{"compound": "orthorhombic Mn₆FeCo₅", "space_group": "Immm", "system": "(0 0 1) face, thickness t = 5.9 Å", "method": "HSE06", "calculated band gap [eV]": 0.00}
{"compound": "BaMg2Au", "space_group": "R3m", "system": "Cd substituting for Au, 1 in 8", "method": "PET-OMAD-S (machine-learned potential)", "substitution energy [eV]": 1.00}
{"compound": "SrHN", "space_group": "Cmcm", "method": "SevenNet-0 (machine-learned potential)", "formation energy [eV per atom]": -0.73}
{"compound": "tetragonal BaMg₂AgGa", "space_group": "I4mm", "system": "(1 0 0) face, thickness t = 9.3 Å", "method": "vdW-DF2", "remark": "doubtful: it includes the strain energy of another functional's geometry", "surface energy [J/m²]": 0.62}
{"compound": "rhombohedral Sr₃Nb₂O₈", "space_group": "R-3m", "method": "r2SCAN", "formation energy [eV per atom]": -3.19}
{"compound": "tetragonal FeRh₂S₄", "space_group": "I4₁/amd", "system": "neutral interstitial C atom (Cᵢ), supercell size: 28 atoms", "method": "PBEsol", "density of states within about 0.4 eV of the Fermi level [states/eV per atom]": 0.534}
{"compound": "cubic lithium hexahydridoplatinate(IV)", "space_group": "Fm-3m", "method": "HSE06", "calculated smallest direct gap [eV]": 5.643}
{"compound": "tetragonal magnesium boronitride", "space_group": "P4/mmm", "system": "substitutional Ga on the B site (GaB), site fraction 1/8", "method": "HSE06", "remark": "doubtful", "calculated widest gap near the Fermi level [eV]": 1.016}
{"compound": "tetragonal LaZnAl", "space_group": "P4/nmm", "method": "r2SCAN", "lattice constant a [Å]": 4.378, "lattice constant c [Å]": 7.363}
{"compound": "Y2V2O7", "space_group": "Fd-3m", "system": "Zn substituting for V, 1 in 8", "method": "PBEsol", "density of states within about 0.4 eV of the Fermi level [states/eV per atom]": 0.359, "spin polarisation near the Fermi level [%]": 91.16, "net spin moment of the cell [μB]": 5, "largest spin moment on one atom [μB]": 0.653}
{"compound": "Mn3Fe2Co2", "space_group": "R3m", "system": "(11-20) surface, 6.0 Å film", "method": "PBEsol", "remark": "doubtful", "work function [eV]": 4.30}
{"compound": "cubic Mo₇Ni", "space_group": "Im-3m", "method": "TM", "density of states within about 0.4 eV of the Fermi level [states/eV per atom]": 0.881}
{"compound": "hexagonal Ti₆RuAlC₄", "space_group": "P-6m2", "method": "r2SCAN+D3(BJ)-ATM", "density of states within about 0.4 eV of the Fermi level [states/eV per atom]": 0.367}
{"compound": "cubic aluminium nitride", "space_group": "Fm-3m", "system": "substitutional Ag on the Al site (AgAl), site fraction 1/27", "method": "HSE06", "substitution energy [eV]": 8.89}
{"compound": "trigonal SrMgPt₂Si₂", "space_group": "P-3m1", "system": "(11-20) face, thickness t = 8.5 Å", "method": "TM", "work function [eV]": 3.77}
{"compound": "SrRuGe3", "space_group": "P63/mmc", "system": "neutral Ge vacancy, 30-atom cell, from the pure elements", "method": "PET-OMAD-S (machine-learned potential)", "formation energy [eV]": 1.38}
{"compound": "tetragonal Ti₅WZn₂", "space_group": "I4/mmm", "system": "(1 0 0) face, thickness t = 6.8 Å", "method": "HSE06", "remark": "doubtful: it includes the strain energy of another functional's geometry", "surface energy [J/m²]": 2.19}
{"compound": "ZrFe10Si2", "space_group": "C2/m", "system": "neutral Si vacancy, 26-atom cell, from the pure elements", "method": "HSE06", "remark": "doubtful: it includes the strain energy of another functional's geometry", "formation energy [eV]": 3.07}
{"compound": "monoclinic In₂TiF₆", "space_group": "C2/m", "system": "(0 1 0) face, thickness t = 15.0 Å", "method": "HSE06", "ionization energy [eV]": 6.47}
{"compound": "rhombohedral PtPd₃In₄", "space_group": "R-3m", "system": "neutral vacancy on the Pt sublattice (VPt), 32-atom supercell, elemental reference states", "method": "r2SCAN-L", "remark": "doubtful: it includes the strain energy of another functional's geometry", "formation energy [eV]": 0.87}
{"compound": "monoclinic Y₆CoNiTe₂", "space_group": "Pm", "method": "AM05", "density of states within about 0.4 eV of the Fermi level [states/eV per atom]": 0.911}
{"compound": "tetragonal SrLaSi₄", "space_group": "I-4m2", "system": "(1 0 0) face, thickness t = 6.6 Å", "method": "r2SCAN", "surface energy [J/m²]": 1.01}
{"compound": "tetragonal FeZn", "space_group": "P4/mmm", "system": "(1 1 0) face, thickness t = 10.7 Å", "method": "r2SCAN", "remark": "doubtful", "spin polarisation near the Fermi level [%]": -45.32}
{"compound": "La3CuN3", "space_group": "P4/mmm", "system": "neutral N vacancy (next to 1 Cu), 28-atom cell, from the pure elements", "method": "PBEsol", "formation energy [eV]": 2.80}